DFT results

Within r²SCAN, Nb2MoO6 (space group P42/mnm) (-2.25% uniaxial strain along [001]) is found to have an average transverse strain of 0.655 %.
HfZr2CN2 (space group P3m1, No. 156) (under uniaxial strain of +2.4% in the [0001] direction) was studied in PBEsol, where its average transverse strain equals -0.605 %.
Within PBE, alpha-quartz SiO2 (under uniaxial strain of +3% in the [1-100] direction) is found to have an average transverse strain of -0.287 %.
InAlSb2 (space group R3m, No. 160) (under uniaxial strain of -3% in the [0001] direction) was studied in PBE, where its average transverse strain equals 0.692 %.
Li2TaNbO6 (space group R-3, No. 148) (under uniaxial strain of +0.75% in the [0001] direction) was studied in PBE, where its average transverse strain equals -0.230 %.
Ca3Cu2O4Cl2 (space group I4/mmm, No. 139) (under uniaxial strain of -1.2% in the [001] direction) was studied in r²SCAN, where its average transverse strain equals 0.123 %.
Within rev-vdW-DF2, NbW2Mo3S6Se6 (space group P-62m, No. 189) (under uniaxial strain of +3% in the [0001] direction) is found to have an average transverse strain of -0.120 %.
Within PBE, Li2MnFeO4 (space group I-4m2) (-1% uniaxial strain along [110]) is found to have an average transverse strain of 0.230 %.
Within PBEsol, AgNO3 (space group R3c) (+1% uniaxial strain along [0001]) is found to have an average transverse strain of -0.320 %.
Y2ScGaN4 (space group R-3m, No. 166) (under uniaxial strain of -1.5% in the [1-100] direction) was studied in r²SCAN, where its average transverse strain equals 0.562 %.
V2InC (space group P63/mmc, No. 194) (under uniaxial strain of +3% in the [1-100] direction) was studied in PBEsol, where its average transverse strain equals -0.660 %.
CdZnSSe (space group P3m1, No. 156) (under uniaxial strain of -0.8% in the [0001] direction) was studied in PBEsol, where its average transverse strain equals 0.260 %.
NaCuSe (space group P4/nmm, No. 129) (under uniaxial strain of +2.4% in the [110] direction) was studied in PBEsol (remark: doubtful), where its average transverse strain equals -0.905 %.
Ti2NbTa2C5 (space group R3m, No. 160) (under uniaxial strain of -1.5% in the [0001] direction) was studied in r²SCAN, where its average transverse strain equals 0.346 %.
Within PBE+D3(BJ), HfSTe (space group P3m1, No. 156) (under uniaxial strain of +2% in the [11-20] direction) is found to have an average transverse strain of -0.369 %.
InAlNSb (space group P3m1, No. 156) (under uniaxial strain of +1% in the [0001] direction) was studied in PBE, where its average transverse strain equals -0.275 %.